Crystal; Space group; Method; Remark; Result
Y₂Ag₂TeSe₃; No. 8; TASK; -; harmonic mean of the directional hole effective masses 0.489 m0
Mg4ZnO5; I4/m; SCAN; doubtful; harmonic mean of the directional hole effective masses 2.273 m0
Ir₄As₄Te₃Se; No. 146; DFT (LDA); -; harmonic mean of the directional hole effective masses 0.346 m0
SrGe₂I₆; No. 12; SOGGA; doubtful; harmonic mean of the directional hole effective masses 0.841 m0
Ca₂ZnTe₃; No. 182; HSE12; -; "harmonic mean of the directional hole effective masses 0.142 m0; maximum zone-centre phonon frequency ω_max of the modelled cell 249.1 cm^-1"
SrAc₂S₂H₄; No. 139; DFT-r2SCAN; -; harmonic mean of the directional hole effective masses 0.494 m0
Mg4SnS4Te; R3m; TASK; -; harmonic mean of the directional hole effective masses 1.210 m0
Cu₂CdGeS₂Se₂; No. 42; SCAN+rVV10; -; harmonic mean of the directional hole effective masses 0.601 m0
GeBi2STe3; R3m; rVV10; doubtful: the gap is so narrow that the bands may be inverted; harmonic mean of the directional hole effective masses 0.189 m0
Sr₂LaSbO₆; No. 12; DFT-r2SCAN; -; harmonic mean of the directional hole effective masses 1.789 m0
RbNaMg₂Bi₂; No. 99; DFT-PBEsol; doubtful: the gap is so narrow that the bands may be inverted; harmonic mean of the directional hole effective masses 0.409 m0
Mg₂Be₂SSe₃; No. 156; TM; -; harmonic mean of the directional hole effective masses 0.611 m0